Calculated properties

Crystal; System; Method; Remark; Result
rhombohedral barium titanium oxide; Ag-on-Ba substitution (Ag_Ba); r²SCAN; -; "silver Bader net charge at a total defect charge of +1 1.14 e; silver Bader net charge at a total defect charge of -1 0.70 e"
α-beryllia; Ag interstitial (Ag_i); r²SCAN; may be far off, from a poor partition; "silver Bader net charge at a total defect charge of +3 1.15 e; silver Bader net charge at a total defect charge of +2 0.90 e; silver Bader net charge at a total defect charge of +1 0.52 e"
cubic boron arsenide; Ag-on-B substitution (Ag_B); r²SCAN; -; "silver Bader net charge at a total defect charge of 0 -0.10 e; silver Bader net charge at a total defect charge of -1 -0.14 e; silver Bader net charge at a total defect charge of -2 -0.19 e"
cubic aluminium phosphide; Ag interstitial (Ag_i); r²SCAN; -; silver Bader net charge at a total defect charge of +1 -0.01 e